Computed values

* α-cristobalite SiO2(101) with 4.9 single silanols per nm², C atom (in C12H21O5Ti; bonded to 3 H and O; one of 2 alike) of the adsorbed product of the step O-Ti(C5Me5)(OMe)2* + O3 → O-Ti(OMe)2(C5Me5O3)* (earlier: Ti(C5Me5)(OMe)3 binds at O-H and loses OMe as MeOH), coverage 0.61 per nm²: r2SCAN+rVV10 (remark: the product may have lower forms) bond length C-H 1.09 Å, bond length C-O 1.41 Å, height above the adsorbate-free surface's top heavy atom 2.3 Å